Compound, Case, Theory, Remark, Result
"H2NCH2CH2NH2-assisted aqueous reaction SiF3-NHSiH3 + H2O (Si–N cleavage, silicon nitride cluster model)", "extra explicit waters: 3, etchant: 1 M, mechanism: associative, path: alternative to the lowest found", ωB97M-V/SMD//B3LYP-D4, "this method missed its lab check; rough, as a constrained structure stands in for a saddle; ωB97M-V's Si-N barriers are far below those from measured etch rates", activation free energy at 25 °C (largest rise from the reactants or any earlier minimum) 64.1 kJ mol⁻¹
"In-Ga-Zn oxide (amorphous, 2:1:1 metal atomic ratio)", "In atom (bonded to 5 O; 3.36 Å from the defect) at interstitial H (charge +1; as a hydroxyl; nearest metals Ga at 2.3 Å, In at 2.4 Å, Ga at 2.5 Å, Ga at 2.8 Å and In at 3.0 Å)", HSE06 on r2SCAN geometries, "such values missed their lab check, which had only other elements; a learned potential made the glass", ¹¹⁵In quadrupolar coupling constant C_Q 234 MHz
F-terminated α-quartz SiO2(0001) (9.7 F/nm²), "etch step (*O)SiF3 + HCl(g) → *OH + SiClF3(g) (HCl breaking the last Si-O back bond; once the site has reacted with 1 HF), in-plane cell area of 1.44 nm²", HSE06-D3(BJ)//r2SCAN+rVV10 with a ωB97M-V cluster correction, r2SCAN+rVV10 missed its lab check on barriers; a higher saddle may lie on the way, "energy barrier from the adsorbed reactants to the transition state 1.78 eV; relative TS energy (separated reactants = 0) 1.58 eV; reverse barrier from the adsorbed products 1.59 eV; overall Ea (max. rise from any state to a later one, incl. desorption) 1.78 eV"
gas-phase EI fragmentation BF3(OH2) + e⁻ → [BF2(OH2)]⁺ + F + 2e⁻, -, B2GP-PLYP-D3(BJ)//ωB97X-D3(BJ), not checked against measurements, thermodynamic threshold (T = 0 K) 13.03 eV
the reaction CCN* → CN* + C* on Ru(0001), -, RPBE//rev-vdW-DF2, -, Ea from the adsorbed reactant 1.12 eV
one F atom replacing one O atom in amorphous In-Ga-Zn oxide (In:Ga:Zn atomic ratio 5:1:6), "site: O, original first shell: 3 Zn at 1.94/1.97/2.03 Å + 1 In at 2.10 Å", DD-PBE0, a learned potential made the glass; not checked against measurements; one site in one model, "incorporation energy of ½F2 into the O vacancy (initial charge 0, final charge +1, Fermi energy at the CBM, negative if exothermic) -4.62 eV; incorporation energy of ½F2 into the O vacancy (initial charge +2, final charge +1, Fermi energy at the CBM, negative if exothermic) -4.62 eV"
amorphous HfO2 with 6.7 OH/nm², "HfCl4 adsorbed on a full inhibitor layer of aniline (bound by aniline + OH* → C6H6N* + H2O; 4.2 per nm²), less one molecule per cell,, supercell area of 1.19 nm²", r2SCAN+rVV10, it binds more strongly between the inhibitors; one patch of a glass that a learned potential made, "closest Hf···C contact, Hf of the molecule to C of an inhibitor 2.63 Å; closest Hf···N contact, Hf of the molecule to N of an inhibitor 2.28 Å; precursor Hf height relative to the top of the undisturbed layer (highest heavy atom) -1.3 Å; Q_Bader(adsorbate) -0.17 e"
"Ti(NH3)F2(a) → TiF2(a) + NH3(a), TiN(100), N/Ti termination", -, r2SCAN+rVV10//rev-vdW-DF2, the same calculation in rev-vdW-DF2 missed its lab check, Ea from the adsorbed reactant 0.58 eV